rev-vdW-DF2 predicts that H(ads) on NiSi(111) with mixed Ni–Si termination and 10.4 Si(ads) per nm² already present (1.16 nm² cell) has a minimum adsorbate–surface H–Si distance of 1.50 Å.
r²SCAN+rVV10 gives atomic H adsorbed on Si(110), with one H on each top Si atom (coverage 0.80 per nm²) (remark: at best metastable, as a reacted form is lower in r2SCAN+rVV10; a bond of the surface opens) a shortest H-Si bond length between adsorbate and surface of 1.50 Å.